When Zn6PbS6Se (#160) (in the unit cell of Zn6HgS6Se) is calculated with HSE06 hybrid DFT, the calculated band gap is 1.31 eV.

We ran MACE-MPA-0 (machine-learned potential) on NbMn4Mg (#216) and found that its longitudinal speed of sound in a polycrystal is 5.652 km/s, its transverse speed of sound in a polycrystal is 2.883 km/s and its elastic Debye temperature is 405.9 K.

We ran DFT (PBEsol) on Zr6In3C2As (#8) and found that its density of states within about 0.4 eV of the Fermi level is 0.501 states/eV per atom, its shear modulus (Hill average) is 66.97 GPa, its Young's modulus (Hill average) is 167.4 GPa, its highest zone-centre vibration of the computed cell is 545.4 cm⁻¹, its energy of mixing from Zr2InAs and Zr2InC in the R3m structure is 56.17 meV/atom and its Poisson's ratio (Hill average) is 0.249.

When Nb6SbAl (#200) is calculated with TASK, the density of states within about 0.2 eV of the Fermi level is 1.190 states/eV per atom.

When Cs2CaCl4 (#139) is calculated with DFT (PBEsol) (remark: without LO-TO splitting), the top optical phonon is 281 cm⁻¹.

We ran r2SCAN meta-GGA on V6IrCo (#200) and found that its electron-phonon coupling constant λ is 0.254 and its electrons' mean free path at 300 K is 6.476 nm.

We ran SevenNet-0 (machine-learned potential) on TiTaV2Ge2 (P4mm) and found that its energy of formation is -0.51 eV per atom.

We ran DFT (PBEsol) on In4NSbAs2 (#6) and found that its energy of formation is 0.02 eV per atom.

We ran r2SCAN meta-GGA on dinickel germanide (#59) and found that its electron-phonon coupling constant λ is 0.206 and its electrons' mean free path at 300 K is 11.03 nm.

We ran HSE06 hybrid DFT on In3AlAs2Sb2 (#35) (-1% axial strain in the [010] direction) and found that its volume is 30.0 Å³ per atom.

We ran HSE06 hybrid DFT on HfNiCuIn (#216) and found that its density of states within about 0.2 eV of the Fermi level is 0.285 states/eV per atom and its mean Fermi velocity is 5.842 10⁵ m/s.

When Nb2Te (#129) is calculated with rVV10, the density of states within about 0.4 eV of the Fermi level is 0.716 states/eV per atom.

We ran PET-OMat-S (machine-learned potential) on Ta5Si (#10) (remark: doubtful) and found that its highest zone-centre vibration of the computed cell is 308.8 cm⁻¹.

We ran MACE-MPA-0 (machine-learned potential) on BaSrNi2Si2 (#74) (remark: doubtful: it relaxed to a cell whose proportions differ from the given one's by over 8%) and found that its shear modulus (Hill average) is 11.90 GPa, its Young's modulus (Hill average) is 29.92 GPa, its highest zone-centre vibration of the computed cell is 325.5 cm⁻¹, its energy of mixing from BaNiSi and SrNiSi in the P4/nmm structure is 11.92 meV/atom, its Poisson's ratio (Hill average) is 0.258 and its longitudinal speed of sound in a polycrystal is 2.905 km/s.

When Mg2NiCu3 (R-3m) is calculated with SevenNet-0 (machine-learned potential), the shear modulus (Hill average) is 37.03 GPa, the Young's modulus (Hill average) is 99.35 GPa, the elastic constant C11 is 152.4 GPa, the elastic constant C12 is 80.47 GPa, the elastic constant C13 is 72.71 GPa and the elastic constant C33 is 186.8 GPa.

When ordered Mg0.4Cd0.6S (#44) is calculated with DFT-LDA (remark: doubtful: it includes the strain energy of another functional's geometry), the energy of formation is -1.00 eV per atom.